## gas-phase reaction AlH2(EtCp) → AlH2(cyclo[C(CH2)CHCHCHCH]) + CH3
optB88-vdW//PBE0-D3(BJ) results
remark: not checked against measurements
ΔH<sub>rxn</sub> at 298 K: 287.3 kJ mol⁻¹

## bare NiAl(110), C atom (bonded to 3 H and C) of intact adsorbed EtOH, coverage 1.08 per nm²
RPBE ΔSCF on r2SCAN+rVV10 geometries results
remark: not checked against measurements; the hole is probably overscreened in this small cell
core-level C 1s binding-energy shift (relative to C bonded to 3 H and C in gaseous EtOH, after adding the adsorbate-free surface's work function): -0.47 eV

## Pca2_1 ZrO<sub>2</sub>:Si with 6.25% Si on the cation sublattice and 3.12% uncompensated O vacancies on the O sublattice, zero external stress, one Zr<sub>30</sub>Si<sub>2</sub>O<sub>62</sub> SQS supercell, one domain, index 1 for the long axis and 3 for the polar axis, pointing along P relative to fluorite
r2SCAN+rVV10 results
remark: not checked against measurements
piezoelectric charge constant d33: -2.4 pm/V
piezoelectric charge constant d31: -2.5 pm/V
piezoelectric charge constant d32: -1.7 pm/V
piezoelectric charge constant d15: -1.9 pm/V
piezoelectric charge constant d24: 9.4 pm/V
clamped-film piezoelectric coefficient d33,f along c: -3.73 pm/V

## bare Mo(110) slab, reaction BuCHCH2 → C6H11* + H* (by C-H scission; BuCHCH2 = 1-hexene), 1.12 nm² periodic slab, gas held at 10 Pa
transition-state theory on r2SCAN+rVV10 results
remark: this method missed its lab check on sticking probabilities
Arrhenius parameter E<sub>a</sub> for the rate constant from the adsorbed state at 250 °C: 0.34 eV
lg(A/s⁻¹) for the forward reaction of the adsorbed reactant, T = 250 °C: 13.1
common logarithm of the forward reaction rate coefficient (per second, from the adsorbed state) at 250 °C: 9.8
base-10 logarithm of the reverse rate coefficient in s⁻¹ at 250 °C: 3.0
log10 of the reactive sticking coefficient at 250 °C: 0.0

## α-Al2O3 in R-3c, P on Al's site, charge -3, spin 1/2, about C1 symmetry, nucleus: Al with 3 O at 1.79 Å, 2.31 Å from the atom with the most spin
r2SCAN on HSE06 geometries results
remark: this charge is never the stable one
²⁷Al quadrupolar coupling constant: 4.91 MHz
∫(ρ↑ − ρ↓) dV over the atom's Voronoi cell: -0.005 electrons

## HfO2/SiO2 on Si(001), mean line of the regular Si atoms inside the amorphous SiO2 on the channel's upper face in a stack
HSE06 ΔSCF results
remark: one small model of the interface; includes this model's interface dipole
E<sub>B</sub>(Si 2p) relative to E<sub>VBM</sub>(Si), calibrated to one measured peak: 102.87 eV

## amorphous Si3N4 with 4.3 NH2 and 4.3 NH per nm², carrying the product of Ru(chd)(CO)3 → Ru(chd)(CO)2* + CO, H2 adsorbed, surface cell area 1.16 nm²
ωB97M-V//r2SCAN+rVV10 results
remark: not checked against measurements; one patch of a glass that a learned potential made; the slab has a lower form
non-dissociative adsorption energy (negative if bound): -0.23 eV

## monoclinic InGaZnO<sub>4</sub> in P2/m, No. 10, Mg<sub>Zn</sub>–V<sub>Zn</sub> pair, Ga and Zn ordered in rows, charge -1, spin 1/2, about C1 symmetry, nucleus: Zn with 4 O at 1.97 to 1.99 Å, 1.99 Å from the atom with the most spin
r2SCAN on HSE06 geometries results
remark: this charge is never the stable one; the isotropic part lacks core polarization
a<sub>iso</sub>(⁶⁷Zn): -16.1 MHz
axial hyperfine parameter b(⁶⁷Zn) (where A∥ = a + 2b): -1.63 MHz

## CrB-type ScSi in Cmcm, No. 63, single-crystalline, specularity parameter p = 0, average over crystal orientations
RPBE + a Boltzmann size-effect model results
remark: not checked against measurements; its bulk resistivity comes from a calculation that missed its lab check
295 K resistivity of a square nanowire, 5 nm × 5 nm cross-section: 90.9 μΩ cm
295 K resistivity of a square nanowire, 10 nm × 10 nm cross-section: 60.2 μΩ cm
295 K resistivity of a square nanowire, 20 nm × 20 nm cross-section: 44.9 μΩ cm
295 K resistivity of a square nanowire, 50 nm × 50 nm cross-section: 36.3 μΩ cm

## gas-phase ion-pair formation e⁻ + BCl(OEt) → B(OEt)⁺ + Cl⁻ + e⁻
r2SCAN-D4//ωB97X-D3(BJ) results
remark: not checked against measurements
0 K thermochemical threshold energy: 8.42 eV

## HfO<sub>2</sub>/GaAs(110), Hf atom (bonded to 6 O at 2.03 to 2.33 Å and 1 As at 2.82 Å; 1.7 Å into the amorphous HfO2 from the interface) in a stack
HSE06 results
remark: one small model of the interface
Hf IAO charge (ground state): 1.49 e

## amorphous In-Ga-Zn oxide (In:Ga:Zn = 3:1:1), O atom (bonded to 2 In, 1 Ga and 1 Zn; 3.69 Å from the defect) at interstitial H (charge -1; as a hydroxyl; nearest metals In at 2.7 Å, In at 2.8 Å, In at 2.9 Å, In at 3.0 Å and Zn at 3.1 Å)
r²SCAN results
remark: such values missed their lab check; a learned potential made the glass; metals trap two of the electrons, and in HSE06 such forms are almost never as stable as charge +1; includes a lasting rearrangement of the glass
oxygen-17 quadrupolar coupling C_Q: -3.49 MHz
EFG tensor asymmetry: 0.60

## monoclinic ordered Hf<sub>0.5</sub>Zr<sub>0.5</sub>O<sub>2</sub> in Pc, No. 7, Si<sub>Hf</sub>–H<sub>i</sub> pair, polar orthorhombic phase, Hf and Zr in alternate (001) planes, charge +1, atom: Si with 6 O at 1.77 to 1.88 Å, part of the defect
r2SCAN ΔSCF results
remark: such values missed their lab check; the frozen core may make Si's shifts 10 to 20% too large
Si 2p BE shift referenced to the silicon-on-hafnium defect with charge 0: 0.19 eV
initial-state term of ΔE<sub>B</sub>(Si 2p) (reference: Si on the Hf site, defect charge 0): 0.51 eV
final-state contribution to the Si 2p core-level shift relative to Si on the Hf site in charge state 0: -0.32 eV

## neutral Ti atom interacting with a neutral Pb atom in vacuum, b = 0 trajectory on the lowest electronic state found, as a function of relative translational energy
scalar-relativistic CCSD(T) results
remark: not checked against measurements; lacks spin-orbit coupling, which matters here; less sure, as one determinant describes the pair poorly
closest-approach distance at 10 eV: 1.732 Å

## amorphous HfO<sub>2</sub> with 6.7 OH/nm², reaction O-H* + HfCp(NMe2)3 → O-Hf(C5H5)(NMe2)2* + HNMe2 (HfCp(NMe2)3 = (cyclopentadienyl)tris(dimethylamido)hafnium) at a full inhibitor layer of isopropanol (bound by iPrOH + OH* → C3H7O* + H2O; 5.0 per nm²), less one molecule per cell,, 1.19 nm² periodic slab, gas held at 10 Pa
transition-state theory on HSE06-D3(BJ)//r2SCAN+rVV10 results
remark: not checked against measurements; from a constrained structure, not a true saddle; one patch of a glass that a learned potential made; the final products' energy is unknown; with estimated vibrations
log10 of the site-normalised net rate (s⁻¹) at 150 °C, parallel reactions not considered: -51.5
log10 of the site-normalised net rate (s⁻¹) at 250 °C, parallel reactions not considered: -43.0
log10 of the site-normalised net rate (s⁻¹) at 350 °C, parallel reactions not considered: -37.3

## monoclinic ZrO<sub>2</sub>(-111), hydroxylated (4.5 bridging OH per nm²), reaction MoCl5 → MoCl4* + Cl* at a full inhibitor layer of acetylacetone (enol) (bound by Hacac + OH* → C5H7O2* + H2O; 3.0 per nm²), less one molecule per cell,, surface cell area 1.33 nm²
HSE06-D3(BJ)//r2SCAN+rVV10 results
remark: not checked against measurements; an unconfirmed saddle; the reference layer relaxed to a lower form
energy of the transition state with respect to the separated reactants: -2.20 eV
ΔE‡ shift of the TS level by the inhibitor (inhibited − uninhibited, best site on each): 1.22 eV